Calculated properties

Calculations on a single adatom of Co on Al(111) with one quarter of its top-layer sites taken by Zr with r2SCAN+rVV10 (remark: functionals disagree on its spin; the added element's arrangement is assumed) yield an adatom–Al bond length (shortest) at the lowest-barrier diffusion transition state of 2.39 Å, a height above the topmost atom of the clean surface at the saddle point of the lowest-barrier hop of 1.65 Å and an adatom spin moment magnitude (Hirshfeld) at the lowest-barrier hopping saddle point of 1.89 μ_B.